DFT results

formula & system & method & remark & ΔE$_{B}$(As 3d) relative to the perfect crystal [eV] \\
\hline
gallium arsenide (GaAs) & defect pair of a Te-on-As substitution and a Cu-on-Ga substitution, charge -1, atom: As with 1 Cu at 2.34 Å and 3 Ga at 2.42 Å, 2.3 Å from the defect & PBEsol ΔSCF on r²SCAN geometries & such values missed their lab check; one k-point can split like atoms by about 0.3 eV & -0.62 \\
aluminum arsenide (AlAs) & defect pair of a missing As atom and a Be-on-Al substitution, charge 0, atom: As with 1 Be at 2.22 Å and 3 Al at 2.45 to 2.46 Å, 2.2 Å from the defect & PBEsol ΔSCF on r²SCAN geometries & such values missed their lab check; one k-point can split like atoms by about 0.3 eV & -0.12 \\